DFT results

| Formula | Space group | Case | Functional | Remark | Initial-state Mo 3d binding-energy shift from the perfect crystal (mean over 3 atoms 1.7 Å from the defect's centre) [eV] | Initial-state S 2p binding-energy shift from the perfect crystal (mean over 6 atoms 3.4 Å from the defect's centre) [eV] | Initial-state S 2p binding-energy shift from the perfect crystal (mean over 6 atoms 3.6 Å from the defect's centre) [eV] |
|---|---|---|---|---|---|---|---|
| 2H-MoS2 | P63/mmc | complex of a substitutional oxygen impurity at the sulfur site and a sulfur-site vacancy (O_S–V_S), 2H stacking, cell parameters taken from experiment, defect charge 0 | DFT-r2SCAN | such values missed their lab check, which had only other elements | 0.17 | 0.04 | 0.06 |